HSE06 hybrid DFT predicts that ScZrZn2 [P4/mmm, #123] has a θD^el of 362.3 K.